DFT results

Formula  Symmetry  Case  Method  Result
Ga8N2AsP3Sb2  C2  -  HSE06  formation energy -0.31 eV/atom
InMg7  Fm-3m, #225  Va_Mg^{×} defect (next to 12 Mg), Mg-rich case, periodic cell with 64 atoms  PET-OMAD-S (machine-learned potential)  defect formation energy 0.94 eV